DFT results

Task: estimate the DFT-LDA result for černýite (SnCdCu₂S₄) (pressure: 1.5 GPa).
Answer: softest optical mode frequency at q = 0 (negative if unstable) 57.44 cm-1

Task: estimate the HISS result for BiTa₂K₃O₉ (space group P3̄m1, no. 164) (+2.25% biaxial strain in (0001), no Poisson relaxation).
Answer: softest optical mode frequency at q = 0 (negative if unstable) 101.6 cm-1

Task: estimate the HSE06 hybrid DFT result for L12 InMg₃.
Answer: softest optical mode frequency at q = 0 (negative if unstable) 127.2 cm-1

Task: estimate the r2SCAN meta-GGA result for Sr₂RaSe₃ (space group P3̄m1, no. 164) (+2% biaxial strain in (112̄0), no Poisson relaxation).
Answer: softest optical mode frequency at q = 0 (negative if unstable) 52.73 cm-1, mean high-frequency relative permittivity 4.644 and static refractive index n(0) averaged over directions 2.155